1. Sc$_{3}$InO$_{6}$ in R3: PBE (remark: doubtful) hole conductivity effective mass (directional harmonic mean) 2.237 m0
2. Ge$_{2}$BiSb$_{3}$Te$_{8}$ in Pm, ultrathin sheet, 1 monolayer: rev-vdW-DF2 (remark: doubtful) E$_{vac}$ − E$_{CBM}$ 4.40 eV
3. HfSnTi$_{2}$O$_{8}$ in C2: PBE D$_{calc}$ 6.563 g/cm^3, avg. NN distance r$_{NN}$ 1.903 Å, mean Sn–neighbor distance (8 nearest neighbors) 2.232 Å
4. Hg$_{4}$CdSeTe$_{4}$(11-20) in R3m, 6.8 Å thick film: PBEsol E$_{vac}$ − E$_{CBM}$ 4.20 eV
5. 1T-SnS$_{2}$, ultrathin sheet, 3-layer: r2SCAN+D3(BJ) E$_{vac}$ − E$_{CBM}$ 5.17 eV [experiment: SnS2 (P-3m1): electron affinity = 4.16 eV (single crystal, 300 K, slight surface contamination, possible band bending, XPS and IPES)]
6. HgZnS2 in P3m1, (11-20) surface, 3.9 Å film: HSEsol ionization potential (IP) 6.77 eV
7. WSiC$_{2}$(11-20) in R3m, 4.7 Å thick film: PBEsol work function Φ 4.72 eV
8. SrYCoO$_{4}$(100) in I4mm, 9.2 Å thick film: PBEsol avg. NN distance r$_{NN}$ 2.020 Å, slab thickness d between the centres of the outermost atoms 7.798 Å, min. internuclear distance 1.835 Å
9. HfSnGeSiO$_{8}$ in Imm2: PBEsol (remark: doubtful: the cell and its end members may not have kept one structure) E$_{mix}$ (ref. Sn$_{2}$GeSiO$_{8}$ and Hf$_{2}$GeSiO$_{8}$, both Imm2) 5.538 meV atom⁻¹
10. α-AuTi$_{3}$(111) in Pm-3m, 7.0 Å thick film: PBEsol work function Φ 4.38 eV
11. Ni$_{3}$Ge$_{2}$(11-20) in P-6m2, 3.9 Å thick film: PBEsol work function Φ 4.79 eV
12. rutile GeO2 in P42/mnm, (001) surface, 7.2 Å film: LDA ionization potential (IP) 7.14 eV
13. ZrMoP2 in Imm2: PET-OMat-S (machine-learned potential) (remark: without LO-TO splitting) highest optical phonon frequency at Γ 370 1/cm
14. calcite CaCO$_{3}$, neutral calcium vacancy defect (VCa), 40-atom supercell, referenced to the pure elements: WC (remark: doubtful: it includes the strain energy of another functional's geometry) formation energy 10.34 eV
15. ScAl$_{3}$N$_{4}$ in Pm-3m: SevenNet-0 (machine-learned potential) θ$_{D}$ from the mean sound velocity 1010 K
16. TaNbS$_{4}$ in P2/m: PBE+D3(BJ) lattice parameter along the a axis 5.748 Å, unit cell dimension b 3.323 Å, unit-cell parameter c 5.757 Å, D$_{calc}$ 6.072 g/cm^3, avg. NN distance r$_{NN}$ 2.464 Å, lattice angle β of the conventional cell 90.07 deg